Calculated properties

When a V_O–H complex near the a-Al2O3/bixbyite In2O3(001) interface (distance to interface 1: 4.7 Å, bixbyite In2O3 side) is calculated with TASK (remark: one site in one model; shallow levels aren't counted; the passivant doesn't stay bonded at the defect; its depth differs with its charge), the stable charge with the Fermi level at the VBM of bixbyite In2O3 is 3 e and the stable charge with the Fermi level at the CBM of bixbyite In2O3 is 1 e.